{"compound": "Ca3Sn2O7", "space_group": "Cmc21", "system": "N incorporated on the O sublattice (next to 2 Ca and 2 Sn), 1 of 14 replaced", "method": "GGA-PBEsol", "total spin magnetic moment of the cell [μB]": 1, "largest atomic spin magnetic moment [μB]": 0.639}
{"compound": "ZnCN2", "space_group": "C2", "system": "Ga incorporated on the C sublattice, 1 of 8 replaced", "method": "r²SCAN", "total spin magnetic moment of the cell [μB]": 1, "largest atomic spin magnetic moment [μB]": 0.607}
{"compound": "Cm3CdO4", "space_group": "R-3m", "system": "neutral vacancy on the Cd sublattice, supercell of 32 atoms", "method": "HSE12", "total spin magnetic moment of the cell [μB]": 0.030, "largest atomic spin magnetic moment [μB]": 6.618}
{"compound": "2H-YCuO2", "space_group": "P63/mmc", "system": "Cd incorporated on the Cu sublattice, 1 of 8 replaced", "method": "r²SCAN", "total spin magnetic moment of the cell [μB]": 1.001, "largest atomic spin magnetic moment [μB]": 0.194}
{"compound": "ZrGeO4", "space_group": "I41/a", "system": "Zn substituting for Zr, 1 in 8", "method": "MS1", "total spin magnetic moment of the cell [μB]": 1.999, "largest atomic spin magnetic moment [μB]": 0.192}
{"compound": "CrOCl", "system": "N incorporated on the O sublattice in a sheet, dopant: N, 12.5%", "method": "GGA-PBEsol", "total spin magnetic moment of the cell [μB]": 23, "largest atomic spin magnetic moment [μB]": 2.799}
{"compound": "Sc2S2Se", "space_group": "Immm", "system": "Ti incorporated on the Sc sublattice, 1 of 18 replaced", "method": "HSE", "total spin magnetic moment of the cell [μB]": 1, "largest atomic spin magnetic moment [μB]": 0.867}
{"compound": "stannite Cu2CdSiTe4", "space_group": "I-42m", "system": "Ga substituting for Cd, 1 in 4", "method": "r²SCAN", "remark": "doubtful", "total spin magnetic moment of the cell [μB]": 0.481, "largest atomic spin magnetic moment [μB]": 0.070}
{"compound": "InAl2BAs4", "space_group": "R3m", "system": "neutral antisite As on the Al sublattice (site 2 of 2), supercell of 32 atoms", "method": "MS-B86bl", "remark": "doubtful", "total spin magnetic moment of the cell [μB]": 0.222, "largest atomic spin magnetic moment [μB]": 0.032}
{"compound": "Pd3Bi2MnO8", "space_group": "P-1", "system": "Sb incorporated on the Bi sublattice, 1 of 4 replaced", "method": "HSE12s", "total spin magnetic moment of the cell [μB]": 6, "largest atomic spin magnetic moment [μB]": 2.984}
{"compound": "α-quartz SiO2", "space_group": "P3221", "system": "Au incorporated on the Si sublattice, dopant: Au, 8.33%", "method": "DFT-LDA", "total spin magnetic moment of the cell [μB]": 1, "largest atomic spin magnetic moment [μB]": 0.189}
{"compound": "HfSn2S6", "system": "Bi incorporated on the Sn sublattice in a sheet, 1 of 8 replaced", "method": "DFT-LDA", "remark": "doubtful", "total spin magnetic moment of the cell [μB]": 0.465, "largest atomic spin magnetic moment [μB]": 0.040}